First-principles data

* ordered Mg0.5Zn0.5O in #156, under uniaxial strain of +1.6% in the [0001] direction: GW (G0W0@PBE) computed E_g 3.36 eV; vs experiment: Mg0.5Zn0.5O (alloy): band gap = 4.5 eV (film, metastable solid solution)
* WPt in #166: GGA-PBEsol computed E_g 0.00 eV